Calculated properties

* K2NiF4-type Sr2FeO4, collinear uudd ordering: DFT-r2SCAN total magnetic moment per atom 0.0 Bohr magnetons per atom
* Ca2CoPdZn (Imm2): vdW-DF2 total magnetic moment per atom 0.0 Bohr magnetons per atom